DFT (r2SCAN) gives Ni<sub>6</sub>CaAs<sub>4</sub> (space group P-6m2, hexagonal) (remark: metallic, and in good metals electrons carry most of the heat) a bulk modulus divided by modulus of rigidity of 2.66, a P-wave velocity V<sub>P</sub> of 5.37 km s⁻¹, a transverse speed of sound of 2.69 km s⁻¹, an average acoustic velocity of 3.02 km s⁻¹, a characteristic Debye temperature Θ of 375 K and an amorphous limit of the lattice thermal conductivity of 1.0 W/m·K.

r²SCAN+rVV10 predicts that Sn<sub>2</sub>SbSe (space group P4mm, tetragonal) has a plasma frequency of 5.04 eV, a root mean square (RMS) electron velocity on the Fermi surface of 10.6 ×10⁵ m/s, a product of resistivity and mean free path of 21.6 ×10⁻¹⁶ Ω m², a plasma frequency along the direction where it is lowest of 3.49 eV, a maximum plasma frequency of 5.66 eV and a figure of merit ρλ along the optimal transport axis of 17.7 ×10⁻¹⁶ Ω m².

DFT (r2SCAN) predicts that K2ReF8 (space group Pnma) has a Re-projected spin moment magnitude from a calculation with spin-orbit coupling of 0.48 Bohr magnetons and a net spin moment μ<sub>S</sub> from a spin-orbit calculation of 0.98 μB per formula unit.

r²SCAN+U gives Ta<sub>2</sub>Mn<sub>2</sub>Ba<sub>6</sub>Na<sub>2</sub>O<sub>17</sub> (space group P-3m1, trigonal) a Ba 5p orbital occupancy per atom of 5.9, a barycentre of the filled part of the Ba 5p band referenced to the valence band edge E<sub>v</sub> of -10.97 eV, a Mn 3d orbital occupancy per atom of 4.8, a barycentre of the filled part of the Mn 3d band referenced to the valence band edge E<sub>v</sub> of -4.35 eV, a Ta 5d orbital occupancy per atom of 2.4 and a barycentre of the filled part of the Ta 5d band referenced to the valence band edge E<sub>v</sub> of -3.15 eV.